Computed values

r2SCAN run on Li2NiAsH in P4/mmm finished: net magnetization = 0.00 Bohr magnetons per atom
r2SCAN run on cubic LiPtAs in F-43m finished: net magnetization = 0.00 Bohr magnetons per atom
r2SCAN+rVV10 run on monoclinic LaBr₄O₂(ClO₂) in Pc finished: net magnetization = 0.00 Bohr magnetons per atom
r2SCAN+U run on tetragonal K₂BeFeF₆ in I4/mmm finished: net magnetization = 0.00 Bohr magnetons per atom
r2SCAN run on rhombohedral LiNiSb in R-3m finished: net magnetization = 0.00 Bohr magnetons per atom
r2SCAN run on tetragonal NaMgBN₂ in I-4m2 finished: net magnetization = 0.00 Bohr magnetons per atom
r2SCAN+rVV10 run on orthorhombic ScTeCl in Pmmn finished: net magnetization = 0.00 Bohr magnetons per atom
r2SCAN run on orthorhombic MgPtSi in Pnma finished: net magnetization = 0.00 Bohr magnetons per atom